Computed values

compound; space group; case; functional; remark; HSE06 CBO vs. InP [eV]
triclinic Ca2Mg3NiO24Pb2Sr4W4; P-1, triclinic; (1-11) surface, against: InP; band alignment (HSE06, as a correction to r2SCAN); about 1.6 eV less on a face of like energy; 2.58